At the r2SCAN+rVV10 level, Y6AuTe2 (space group P-62m) shows a mean Bader basin volume (Y) of 21.6 Å³, a mean Bader basin volume (Au) of 36.7 Å³ and a mean Bader basin volume (Te) of 39.8 Å³.
At the DFT (r2SCAN) level, ScCrRu2C (space group P4/mmm) shows a mean Bader basin volume (Sc) of 10.2 Å³, a mean Bader basin volume (Cr) of 11.7 Å³, a mean Bader basin volume (Ru) of 18.1 Å³ and a mean Bader basin volume (C) of 8.6 Å³.
At the r2SCAN+rVV10 level, RbBaAsS4 (space group P21/m) shows a mean Bader basin volume (Rb) of 28.8 Å³, a mean Bader basin volume (Ba) of 26.4 Å³, a mean Bader basin volume (As) of 13.9 Å³ and a mean Bader basin volume (S) of 33.4 Å³.
At the r2SCAN+U level, NiIrO4 (space group I41md) shows a mean Bader basin volume (Ni) of 7.9 Å³, a mean Bader basin volume (Ir) of 10.9 Å³ and a mean Bader basin volume (O) of 10.5 Å³.
According to DFT (r2SCAN), Er3Cu4Sn4 (space group Immm) has a mean Bader basin volume (Er) of 16.9 Å³, a mean Bader basin volume (Cu) of 16.1 Å³ and a mean Bader basin volume (Sn) of 26.5 Å³.
According to r2SCAN+rVV10, Tl5SbSe6 (space group C2/m) has a mean Bader basin volume (Tl) of 26.1 Å³, a mean Bader basin volume (Sb) of 22.4 Å³ and a mean Bader basin volume (Se) of 29.6 Å³.
According to DFT (r2SCAN), Ag3Cl3F2 (space group Cm) has a mean Bader basin volume (Ag) of 18.1 Å³, a mean Bader basin volume (Cl) of 26.6 Å³ and a mean Bader basin volume (F) of 15.5 Å³.
According to DFT (r2SCAN), Gd2HfS5 (space group Pnma) has a mean Bader basin volume (Gd) of 16.2 Å³, a mean Bader basin volume (Hf) of 12.2 Å³ and a mean Bader basin volume (S) of 24.0 Å³.
At the DFT (r2SCAN) level, Sr2Pt5Si3 (space group Ibam) shows a mean Bader basin volume (Sr) of 16.8 Å³, a mean Bader basin volume (Pt) of 24.1 Å³ and a mean Bader basin volume (Si) of 11.5 Å³.
According to DFT (r2SCAN), Ca2AlNbO6 (space group C2/m) has a mean Bader basin volume (Ca) of 11.5 Å³, a mean Bader basin volume (Al) of 3.1 Å³, a mean Bader basin volume (Nb) of 8.6 Å³ and a mean Bader basin volume (O) of 12.7 Å³.
At the r2SCAN+U level, BaSnVF6 (space group P1) shows a mean Bader basin volume (Ba) of 23.7 Å³, a mean Bader basin volume (Sn) of 20.9 Å³, a mean Bader basin volume (V) of 10.2 Å³ and a mean Bader basin volume (F) of 13.8 Å³.
At the r2SCAN+U level, Cs2CeNp3O12 (space group R-3m) shows a mean Bader basin volume (Cs) of 41.3 Å³, a mean Bader basin volume (Ce) of 15.9 Å³, a mean Bader basin volume (Np) of 14.1 Å³ and a mean Bader basin volume (O) of 16.9 Å³.
According to r2SCAN+rVV10, Ag2HgSnSe3S (space group Cm) has a mean Bader basin volume (Ag) of 23.1 Å³, a mean Bader basin volume (Hg) of 26.5 Å³, a mean Bader basin volume (Sn) of 21.1 Å³, a mean Bader basin volume (Se) of 30.8 Å³ and a mean Bader basin volume (S) of 26.8 Å³.
At the DFT (r2SCAN) level, Sc4CoBi (space group C2/c) shows a mean Bader basin volume (Sc) of 15.6 Å³, a mean Bader basin volume (Co) of 28.7 Å³ and a mean Bader basin volume (Bi) of 44.2 Å³.
At the r2SCAN+rVV10 level, BaPtCl6 (space group R-3m) shows a mean Bader basin volume (Ba) of 26.6 Å³, a mean Bader basin volume (Pt) of 14.2 Å³ and a mean Bader basin volume (Cl) of 26.9 Å³.
According to r2SCAN+rVV10, Ba2CrTe3 (space group Pnma) has a mean Bader basin volume (Ba) of 29.0 Å³, a mean Bader basin volume (Cr) of 16.5 Å³ and a mean Bader basin volume (Te) of 47.2 Å³.
According to r2SCAN+rVV10, SrPb5Br12 (space group C2/m) has a mean Bader basin volume (Sr) of 19.5 Å³, a mean Bader basin volume (Pb) of 25.5 Å³ and a mean Bader basin volume (Br) of 40.1 Å³.
At the DFT (r2SCAN) level, Y6ScS8 (space group Fm-3m) shows a mean Bader basin volume (Y) of 15.0 Å³, a mean Bader basin volume (Sc) of 10.8 Å³ and a mean Bader basin volume (S) of 28.7 Å³.
According to DFT (r2SCAN), Na4ScU3N8 (space group R-3m) has a mean Bader basin volume (Na) of 8.9 Å³, a mean Bader basin volume (Sc) of 9.7 Å³, a mean Bader basin volume (U) of 15.9 Å³ and a mean Bader basin volume (N) of 16.9 Å³.
According to DFT (r2SCAN), YZrAg6 (space group Pmm2) has a mean Bader basin volume (Y) of 15.0 Å³, a mean Bader basin volume (Zr) of 15.1 Å³ and a mean Bader basin volume (Ag) of 20.5 Å³.
According to DFT (r2SCAN), TiO2 (space group Pnma) has a mean Bader basin volume (Ti) of 7.8 Å³ and a mean Bader basin volume (O) of 17.5 Å³.
At the DFT (r2SCAN) level, NbFe4Au (space group F-43m) shows a mean Bader basin volume (Nb) of 14.2 Å³, a mean Bader basin volume (Fe) of 11.8 Å³ and a mean Bader basin volume (Au) of 19.6 Å³.
At the DFT (r2SCAN) level, CrIrBe4 (space group F-43m) shows a mean Bader basin volume (Cr) of 10.2 Å³, a mean Bader basin volume (Ir) of 27.9 Å³ and a mean Bader basin volume (Be) of 2.3 Å³.
According to DFT (r2SCAN), Ta6W5Mo (space group Immm) has a mean Bader basin volume (Ta) of 14.8 Å³, a mean Bader basin volume (W) of 19.0 Å³ and a mean Bader basin volume (Mo) of 17.3 Å³.